Computed values

compound & system & theory & remark & result \\
\hline
Si(111) with each surface Si atom capped by one hydrogen atom & reaction Si-H* + InMe3 → Si-InMe2* + CH4 (ligand exchange on a hydrogen-ended surface), slab area 1.15 nm² per cell & HSE06-D3(BJ)//r2SCAN+rVV10 & its k-points omit Γ, so the gap may be too wide & calculated thin-slab band gap including surface states before the reaction 1.85 eV; E_HOMO − E_vac of the slab before the reaction step -5.27 eV; E_LUMO of the slab vs. vacuum (before the step) -3.42 eV; calculated gap between the highest occupied and lowest unoccupied levels of the thin slab at the transition state (surface states included) 1.85 eV; calculated E_gap (thin slab, incl. surface states, after reaction, any gas product removed) 1.85 eV; position of the slab's highest filled level on the vacuum scale following the reaction and release of any volatile product -5.08 eV \\
OH-terminated SiO2(101) (α-cristobalite, single silanols, 4.9 OH nm⁻²) & etch step (*O)2SnF2 + HF(g) → (*O)SnF3···*OH (HF adding across the Sn-O back bond; once the site has reacted with 1 HF; Sn in place of the reacting Si atom; the site also has a dative bond to *OH), supercell cross-section 1.63 nm² & HSE06-D3(BJ)//r2SCAN+rVV10 & - & calculated band gap of the thin slab before the reaction step, including surface states 6.09 eV; E_HOMO − E_vac of the slab before reaction -9.29 eV; energy of the lowest unoccupied state of the initial slab, referenced to vacuum -3.20 eV; calculated gap between the highest occupied and lowest unoccupied levels of the thin slab at the TS, including surface states 6.37 eV; calculated thin-slab energy gap with the products still on the surface, taking surface states into account 6.63 eV \\